DFT results

According to HSE06, Ca6TaSO7 (No. 216) has a computed bandgap of 0.0 eV.

At the HISS level, Zn4NiAgGa2 (No. 123) shows a computed bandgap of 0.0 eV.

At the r2SCAN level, Cs2SeCl2Br4 (No. 139) (remark: doubtful) shows a hole effective mass (harmonic mean over directions) of 1.121 m_e.

According to r2SCAN, LaAgSb (P63/mmc) has a volume of 27 Å³ per atom.